First-principles data

DFT-r2SCAN gives Sn<sub>5</sub>Se<sub>6</sub> (space group C2/m) a DOS within ~0.4 eV of E<sub>F</sub> of 0.381 states/eV per atom.
DFT-PBEsol predicts that Nb3Si5C8 (space group P3m1) (at 2 GPa) has a DOS within ~0.4 eV of E<sub>F</sub> of 0.350 states/eV per atom.